Li₄Pd₃ (space group I4/mmm, No. 139) by vdW-DF-cx → density 6.18 g/cm3, signed distance to the hull of all other phases (positive above) 27 meV/atom, N(E_F) 0.24 per eV per atom
V₃Mo₂Ru (space group Cmmm, No. 65) by DFT (r2SCAN) → density 8.84 g/cm3, signed distance to the hull of all other phases (positive above) 3 meV/atom, cohesion energy 5.52 eV per atom, N(E_F) 0.55 per eV per atom
HgCd₂S₃ (space group Cc, No. 9) by r2SCAN+rVV10 → density 5.73 g/cm3, signed distance to the hull of all other phases (positive above) 19 meV/atom, cohesion energy 2.68 eV per atom
marcasite-type FeP2 (space group Pnnm) by DFT (r2SCAN) → density 5.19 g/cm3, signed distance to the hull of all other phases (positive above) -37 meV/atom, cohesion energy 4.25 eV per atom [experimental value: density = 5.12 g/cm³ (X-ray)]
Zn₃Hf₂O₇ (space group Cmc2₁, No. 36) by DFT (r2SCAN) → density 8.13 g/cm3, signed distance to the hull of all other phases (positive above) 101 meV/atom, cohesion energy 5.70 eV per atom
BaCu₂GeSe₄ (space group P3₁21, No. 152) by DFT (r2SCAN) → density 5.42 g/cm3, signed distance to the hull of all other phases (positive above) 6 meV/atom, cohesion energy 3.83 eV per atom [experimental value: BaCu2GeSe4 (trigonal, P31): density = 5.462 g/cm³ (single crystal, from X-ray cell)]
ilmenite CdSnO3 (space group R-3) by DFT (r2SCAN) → density 7.13 g/cm3, signed distance to the hull of all other phases (positive above) 1 meV/atom, cohesion energy 4.21 eV per atom [experimental value: CdSnO3 (perovskite type, Pnma): density = 7.615 g/cm³ (X-ray cell volume)]
NiWO4 (space group P2/c) by DFT (r2SCAN) → density 8.00 g/cm3, signed distance to the hull of all other phases (positive above) -60 meV/atom
Sr₃Al₃N₅ (space group P-1, No. 2) by DFT (r2SCAN) → density 4.27 g/cm3, signed distance to the hull of all other phases (positive above) -3 meV/atom, cohesion energy 4.94 eV per atom
Ba₆Pt₂Zn (space group P-31m, No. 162) by DFT (r2SCAN) → density 5.04 g/cm3, signed distance to the hull of all other phases (positive above) 36 meV/atom, cohesion energy 3.29 eV per atom, N(E_F) 0.47 per eV per atom
DyTiSbO₆ (space group P312, No. 149) by DFT (r2SCAN) → density 6.33 g/cm3, signed distance to the hull of all other phases (positive above) 25 meV/atom
pyrochlore Gd₂Ru₂O₇ by DFT (r2SCAN) → density 7.79 g/cm3, signed distance to the hull of all other phases (positive above) -14 meV/atom, cohesion energy 6.08 eV per atom
fcc Co by r2SCAN+rVV10 → density 9.14 g/cm3, signed distance to the hull of all other phases (positive above) 8 meV/atom, cohesion energy 4.97 eV per atom, N(E_F) 0.61 per eV per atom [experimental value: density = 8.7 g/cm³ (β, 293 K), cohesive energy = 440 kJ/mol (fcc, heat of atomization at 298 K)]
CaLu₂O₄ (space group Pnma, No. 62) by DFT (r2SCAN) → density 8.20 g/cm3, signed distance to the hull of all other phases (positive above) 32 meV/atom, cohesion energy 6.80 eV per atom [experimental value: density = 8.09 g/cm³ (CaFe2O4 type, single crystal, X-ray diffraction)]
KCuHfS₃ (space group Cmcm, No. 63) by r2SCAN+rVV10 → density 5.01 g/cm3, signed distance to the hull of all other phases (positive above) -91 meV/atom, cohesion energy 4.98 eV per atom
Sc₂Ti₂N₃ (space group I4/mmm, No. 139) by DFT (r2SCAN) → density 4.54 g/cm3, signed distance to the hull of all other phases (positive above) 149 meV/atom, cohesion energy 6.26 eV per atom, N(E_F) 0.48 per eV per atom
HoPt₄B (space group P6/mmm, No. 191) by DFT (r2SCAN) → density 16.52 g/cm3, signed distance to the hull of all other phases (positive above) 46 meV/atom, N(E_F) 0.31 per eV per atom
Mn₃Ga₂O₈ (space group C2/m, No. 12) by r2SCAN+U → density 5.19 g/cm3, signed distance to the hull of all other phases (positive above) 71 meV/atom
MnFe₅Al₆ (space group P4/mmm, No. 123) by DFT (r2SCAN) → density 5.30 g/cm3, signed distance to the hull of all other phases (positive above) 10 meV/atom, cohesion energy 4.27 eV per atom, N(E_F) 0.34 per eV per atom
Cu₃V₂O₈ (space group P-1, No. 2) by r2SCAN+U → density 5.07 g/cm3, signed distance to the hull of all other phases (positive above) 30 meV/atom [experimental value: density = 4.5 g/cm³ (mcbirneyite, calculated from X-ray cell)]
ZnInPS (space group R3m, No. 160) by DFT (r2SCAN) → density 4.40 g/cm3, signed distance to the hull of all other phases (positive above) 67 meV/atom, cohesion energy 3.17 eV per atom
Ga2Te3 (space group Cc) by r2SCAN+rVV10 → density 5.56 g/cm3, signed distance to the hull of all other phases (positive above) -4 meV/atom, cohesion energy 3.10 eV per atom [experimental value: Ga2Te3 (F-43m): cohesive energy = 3.04 eV per atom (heats of formation); Ga2Te3 (sphalerite, F-43m): density = 5.75 g/cm³]
Zn₂SiTe₄ (space group I-42m, No. 121) by DFT (r2SCAN) → density 5.20 g/cm3, signed distance to the hull of all other phases (positive above) 17 meV/atom, cohesion energy 2.74 eV per atom
AgZnGaS₃ (space group Cm, No. 8) by r2SCAN+rVV10 → density 4.56 g/cm3, signed distance to the hull of all other phases (positive above) 22 meV/atom, cohesion energy 3.57 eV per atom
FeGeSbO6 (space group P42nm) by r2SCAN+U → density 6.10 g/cm3, signed distance to the hull of all other phases (positive above) 8 meV/atom
Au (space group Im-3m, No. 229) by DFT (r2SCAN) → density 18.55 g/cm3, signed distance to the hull of all other phases (positive above) 22 meV/atom, cohesion energy 3.37 eV per atom, N(E_F) 0.27 per eV per atom [experimental value: Au (Fm-3m): density = 19.3 g/cm³ (pure); Au (fcc, Fm-3m): cohesive energy = 3.81 eV per atom]
Hf₅C₄N (space group R-3m, No. 166) by DFT (r2SCAN) → density 12.84 g/cm3, signed distance to the hull of all other phases (positive above) 12 meV/atom, cohesion energy 8.00 eV per atom, N(E_F) 0.15 per eV per atom
TlUO₂(HSeO₃)(SeO₃) (space group P2₁/c, No. 14) by DFT (r2SCAN) → density 5.63 g/cm3, signed distance to the hull of all other phases (positive above) -39 meV/atom, cohesion energy 4.55 eV per atom
Zn₃MnFe₈O₁₆ (space group P-4m2, No. 115) by r2SCAN+U → density 5.21 g/cm3, signed distance to the hull of all other phases (positive above) 0 meV/atom
AlSiCN (space group Pmn21) by DFT (r2SCAN) → density 3.24 g/cm3, signed distance to the hull of all other phases (positive above) 54 meV/atom, cohesion energy 6.08 eV per atom
Bi₅Se₅S₂ (space group C2/m, No. 12) by r2SCAN+rVV10 → density 7.44 g/cm3, signed distance to the hull of all other phases (positive above) 62 meV/atom, cohesion energy 3.07 eV per atom, N(E_F) 0.30 per eV per atom
Ag₂FeSnS₄ (space group I-4, No. 82) by DFT (r2SCAN) → density 4.69 g/cm3, signed distance to the hull of all other phases (positive above) 14 meV/atom, cohesion energy 3.58 eV per atom [experimental value: Ag2FeSnS4 (hocartite, I-42m): density = 4.77 g/cm³ (calculated for ideal formula, X-ray cell)]